Simulation summary

crystal	space group	system	functional	remark	result
Ti	P6₃/mmc, no. 194	migration of the S interstitial, in the fastest direction, within the (001) plane	r²SCAN + harmonic transition-state theory	not checked against measurements	log₁₀ D (D in m²/s) at 100 °C -21.7; log₁₀ D (D in m²/s) at 400 °C -14.6; log₁₀ D (D in m²/s) at 800 °C -11.3; diffusion activation energy Q (from the slope of the Arrhenius plot at 400 °C) 1.17 eV; common logarithm of the diffusion frequency factor D₀ in m²/s at 400 °C -5.8
Ru₂Al₃	I4/mmm, no. 139	migration of the C interstitial, in the slowest direction, within the (001) plane	r²SCAN + harmonic transition-state theory	not checked against measurements	log₁₀ D (D in m²/s) at 100 °C -32.2; log₁₀ D (D in m²/s) at 400 °C -20.6; log₁₀ D (D in m²/s) at 800 °C -15.1; diffusion activation energy Q (from the slope of the Arrhenius plot at 400 °C) 1.94 eV; common logarithm of the diffusion frequency factor D₀ in m²/s at 400 °C -6.0
IrSi	Pnma, no. 62	migration of the Br interstitial, at rest Br takes a site of Si and pushes that atom out, in the slowest direction, along [001]	r²SCAN + harmonic transition-state theory	not checked against measurements; the lowest interstitial has a host atom off its site, which may take a high barrier to reach; the small cell strains the interstitial, raising its energy; the small cell strains the saddle, raising its energy; most of the impurity would be trapped at vacancies, so a measured diffusivity would be lower	log₁₀ D (D in m²/s) at 100 °C -29.2; log₁₀ D (D in m²/s) at 400 °C -19.4; log₁₀ D (D in m²/s) at 800 °C -15.0; diffusion activation energy Q (from the slope of the Arrhenius plot at 400 °C) 1.61 eV; common logarithm of the diffusion frequency factor D₀ in m²/s at 400 °C -7.4
additional B atom in a-Ti₄₂Si₈N₅₀	-	mean over cells, no tunneling	RPBE + harmonic transition-state theory on rescaled r²SCAN geometries and vibrations	not checked against measurements; a most stable site has a host atom moved to another place, and a lower one may have been missed; mostly host atoms move at a saddle, so the prefactor is poor; the glass itself settled at a site, which makes this unsure; a cell of the glass isn't fully settled; the settled glass's own saddles weren't calculated, which makes the barrier unsure; an unconverged hop may be higher; for H in metallic glasses such barriers are mostly above the measured ones; a learned potential made the glass; may be off by several orders of magnitude	log₁₀(D/m² s⁻¹) at 25 °C -55.2; log₁₀(D/m² s⁻¹) at 100 °C -45.4; log₁₀(D/m² s⁻¹) at 400 °C -28.1
Ni₂Si	Pnma, no. 62	migration of the S interstitial, in the fastest direction, along [010]	RPBE + harmonic transition-state theory on rescaled r²SCAN geometries and vibrations	not checked against measurements; the small cell strains the interstitial, raising its energy; the small cell strains the saddle, raising its energy; an unconverged hop may be higher; most of the impurity would be trapped at vacancies, so a measured diffusivity would be lower	log₁₀ D (D in m²/s) at 100 °C -8.6; log₁₀ D (D in m²/s) at 400 °C -7.8; log₁₀ D (D in m²/s) at 800 °C -7.5; diffusion activation energy Q (from the slope of the Arrhenius plot at 400 °C) 0.12 eV; common logarithm of the diffusion frequency factor D₀ in m²/s at 400 °C -6.9
TiAl3	I4/mmm	He migration by the interstitial mechanism, in the fastest direction, within the (001) plane	r²SCAN + harmonic transition-state theory	not checked against measurements; most of the impurity would be trapped at vacancies, so a measured diffusivity would be lower	log₁₀ D (D in m²/s) at 100 °C -14.7; log₁₀ D (D in m²/s) at 400 °C -10.4; log₁₀ D (D in m²/s) at 800 °C -8.3; diffusion activation energy Q (from the slope of the Arrhenius plot at 400 °C) 0.73 eV; common logarithm of the diffusion frequency factor D₀ in m²/s at 400 °C -4.9
WN	Pm-3m, no. 221	migration of the B interstitial	RPBE + harmonic transition-state theory on rescaled r²SCAN geometries and vibrations	not checked against measurements; a lower path may have been missed	log₁₀ D (D in m²/s) at 100 °C -74.2; log₁₀ D (D in m²/s) at 400 °C -43.3; log₁₀ D (D in m²/s) at 800 °C -28.9; diffusion activation energy Q (from the slope of the Arrhenius plot at 400 °C) 5.15 eV; common logarithm of the diffusion frequency factor D₀ in m²/s at 400 °C -4.8
Mo2C	Pbcn	Cl migration by the interstitial mechanism, in the fastest direction, along [001]	PBEsol + harmonic transition-state theory on rescaled r²SCAN geometries and vibrations	not checked against measurements; the lowest interstitial has a host atom off its site, which may take a high barrier to reach; in the undisturbed crystal it would dissolve less, bind to vacancies more strongly and perhaps move faster; the small cell strains the saddle, raising its energy; one saddle of the network is mostly a move of host atoms, with an assumed prefactor; most of the impurity would be trapped at vacancies, so a measured diffusivity would be lower; reaching this path from the most stable site may cost more	log₁₀ D (D in m²/s) at 100 °C -16.0; log₁₀ D (D in m²/s) at 400 °C -12.0; log₁₀ D (D in m²/s) at 800 °C -10.1; diffusion activation energy Q (from the slope of the Arrhenius plot at 400 °C) 0.67 eV; common logarithm of the diffusion frequency factor D₀ in m²/s at 400 °C -7.0
NbSi₂	P6₂22, no. 180	migration of the B interstitial, in the slowest direction, along [001]	RPBE + harmonic transition-state theory on rescaled r²SCAN geometries and vibrations	not checked against measurements	log₁₀ D (D in m²/s) at 100 °C -36.1; log₁₀ D (D in m²/s) at 400 °C -22.6; log₁₀ D (D in m²/s) at 800 °C -16.3; diffusion activation energy Q (from the slope of the Arrhenius plot at 400 °C) 2.24 eV; common logarithm of the diffusion frequency factor D₀ in m²/s at 400 °C -5.8
VC	Fm-3m, no. 225	migration of the O interstitial, at rest O takes a site of C and pushes that atom out	PBEsol + harmonic transition-state theory on rescaled r²SCAN geometries and vibrations	not checked against measurements; run without spin, though r2SCAN would give the crystal moments; a lower path may have been missed; most of the impurity would be trapped at vacancies, so a measured diffusivity would be lower	log₁₀ D (D in m²/s) at 100 °C -58.6; log₁₀ D (D in m²/s) at 400 °C -35.5; log₁₀ D (D in m²/s) at 800 °C -24.7; diffusion activation energy Q (from the slope of the Arrhenius plot at 400 °C) 3.85 eV; common logarithm of the diffusion frequency factor D₀ in m²/s at 400 °C -6.7
CoSi₂	Fm-3m, no. 225	migration of the Ar interstitial, at rest Ar takes a site of Co and pushes that atom out	r²SCAN + harmonic transition-state theory	not checked against measurements; the small cell strains the saddle, raising its energy; one saddle of the network is mostly a move of host atoms, with an assumed prefactor; an unconverged hop may be higher; a lower path may have been missed	log₁₀ D (D in m²/s) at 100 °C -48.0; log₁₀ D (D in m²/s) at 400 °C -29.4; log₁₀ D (D in m²/s) at 800 °C -20.9; diffusion activation energy Q (from the slope of the Arrhenius plot at 400 °C) 3.08 eV; common logarithm of the diffusion frequency factor D₀ in m²/s at 400 °C -6.4
an extra F atom in amorphous Al60Ti40	-	mean over cells, no tunneling	PBEsol + harmonic transition-state theory on rescaled r²SCAN geometries and vibrations	not checked against measurements; the chain of hops may not join up in DFT; for H in metallic glasses such barriers are mostly above the measured ones; a learned potential made the glass; may be off by several orders of magnitude	log₁₀(D/m² s⁻¹) at 25 °C -31.0; log₁₀(D/m² s⁻¹) at 100 °C -26.0; log₁₀(D/m² s⁻¹) at 400 °C -17.2
Al3Sc	Pm-3m	Br migration by the interstitial mechanism, at rest Br takes a site of Al and pushes that atom out	r²SCAN + harmonic transition-state theory	not checked against measurements; the small cell strains the saddle, raising its energy; most of the impurity would be trapped at vacancies, so a measured diffusivity would be lower	log₁₀ D (D in m²/s) at 100 °C -28.0; log₁₀ D (D in m²/s) at 400 °C -18.9; log₁₀ D (D in m²/s) at 800 °C -14.6; diffusion activation energy Q (from the slope of the Arrhenius plot at 400 °C) 1.51 eV; common logarithm of the diffusion frequency factor D₀ in m²/s at 400 °C -7.5
ZrSi₂	Cmcm, no. 63	migration of the F interstitial, in the slowest direction, along [010]	r²SCAN+rVV10 + harmonic transition-state theory on rescaled r²SCAN geometries and vibrations	not checked against measurements; most of the impurity would be trapped at vacancies, so a measured diffusivity would be lower	log₁₀ D (D in m²/s) at 100 °C -25.5; log₁₀ D (D in m²/s) at 400 °C -16.7; log₁₀ D (D in m²/s) at 800 °C -12.6; diffusion activation energy Q (from the slope of the Arrhenius plot at 400 °C) 1.47 eV; common logarithm of the diffusion frequency factor D₀ in m²/s at 400 °C -5.7
RhSi	Pnma	Cl migration by the interstitial mechanism, at rest Cl takes a site of Si and pushes that atom out, in the slowest direction, along [100]	PBEsol + harmonic transition-state theory on rescaled r²SCAN geometries and vibrations	not checked against measurements; the small cell strains the saddle, raising its energy; the barrier for three-dimensional diffusion is at rougher settings; one hop wasn't confirmed by a DFT saddle, so a barrier may be higher; most of the impurity would be trapped at vacancies, so a measured diffusivity would be lower	log₁₀ D (D in m²/s) at 100 °C -28.0; log₁₀ D (D in m²/s) at 400 °C -18.4; log₁₀ D (D in m²/s) at 800 °C -14.0; diffusion activation energy Q (from the slope of the Arrhenius plot at 400 °C) 1.59 eV; common logarithm of the diffusion frequency factor D₀ in m²/s at 400 °C -6.5
additional S atom in a-Ti₃₅Si₂₂N₄₃	-	mean over cells, no tunneling	RPBE + harmonic transition-state theory on rescaled r²SCAN geometries and vibrations	not checked against measurements; a site's energy may be too low, if the glass itself settled; a most stable site has a host atom moved to another place, and a lower one may have been missed; mostly host atoms move at a saddle, so the prefactor is poor; the glass itself settled at a site, which makes this unsure; the glass itself settled at a saddle, which makes this unsure; for H in metallic glasses such barriers are mostly above the measured ones; a learned potential made the glass; may be off by several orders of magnitude	log₁₀(D/m² s⁻¹) at 25 °C -61.3; log₁₀(D/m² s⁻¹) at 100 °C -50.4; log₁₀(D/m² s⁻¹) at 400 °C -31.1
W	Pm-3n, no. 223	migration of the C interstitial	r²SCAN + harmonic transition-state theory	this method missed its lab check on diffusivities	log₁₀ D (D in m²/s) at 100 °C -17.5; log₁₀ D (D in m²/s) at 400 °C -12.6; log₁₀ D (D in m²/s) at 800 °C -10.4; diffusion activation energy Q (from the slope of the Arrhenius plot at 400 °C) 0.80 eV; common logarithm of the diffusion frequency factor D₀ in m²/s at 400 °C -6.6
TiAl	P4/mmm, no. 123	migration of the He interstitial, in the fastest direction, along [001]	r²SCAN + harmonic transition-state theory	not checked against measurements; run without spin, though r2SCAN would give the crystal moments; most of the impurity would be trapped at vacancies, so a measured diffusivity would be lower	log₁₀ D (D in m²/s) at 100 °C -9.7; log₁₀ D (D in m²/s) at 400 °C -8.2; log₁₀ D (D in m²/s) at 800 °C -7.5; diffusion activation energy Q (from the slope of the Arrhenius plot at 400 °C) 0.24 eV; common logarithm of the diffusion frequency factor D₀ in m²/s at 400 °C -6.4
Ni₂Al₃	P-3m1, no. 164	migration of the N interstitial, in the fastest direction, within the (001) plane	r²SCAN+rVV10 + harmonic transition-state theory on rescaled r²SCAN geometries and vibrations	not checked against measurements; the lowest interstitial has a host atom off its site, which may take a high barrier to reach; in the undisturbed crystal it would dissolve less, bind to vacancies more strongly and perhaps move faster; the barrier within one plane is at rougher settings; one hop wasn't confirmed by a DFT saddle, so a barrier may be higher; reaching this path from the most stable site may cost more	log₁₀ D (D in m²/s) at 100 °C -17.3; log₁₀ D (D in m²/s) at 400 °C -13.1; log₁₀ D (D in m²/s) at 800 °C -11.1; diffusion activation energy Q (from the slope of the Arrhenius plot at 400 °C) 0.70 eV; common logarithm of the diffusion frequency factor D₀ in m²/s at 400 °C -7.8
V	Im-3m, no. 229	migration of the B interstitial	PBEsol + harmonic transition-state theory on rescaled r²SCAN geometries and vibrations	the same calculation in r2SCAN missed its lab check on diffusivities; run without spin, though r2SCAN would give the crystal moments	log₁₀ D (D in m²/s) at 100 °C -13.4; log₁₀ D (D in m²/s) at 400 °C -10.1; log₁₀ D (D in m²/s) at 800 °C -8.5; diffusion activation energy Q (from the slope of the Arrhenius plot at 400 °C) 0.55 eV; common logarithm of the diffusion frequency factor D₀ in m²/s at 400 °C -6.0
Pd	Fm-3m, no. 225	migration of the He interstitial	RPBE + harmonic transition-state theory on rescaled r²SCAN geometries and vibrations	not checked against measurements; run without spin, though r2SCAN would give the crystal moments; rough, as the barrier is comparable to kT; most of the impurity would be trapped at vacancies, so a measured diffusivity would be lower	log₁₀ D (D in m²/s) at 100 °C -8.2; log₁₀ D (D in m²/s) at 400 °C -8.0; log₁₀ D (D in m²/s) at 800 °C -8.0; diffusion activation energy Q (from the slope of the Arrhenius plot at 400 °C) 0.01 eV; common logarithm of the diffusion frequency factor D₀ in m²/s at 400 °C -8.0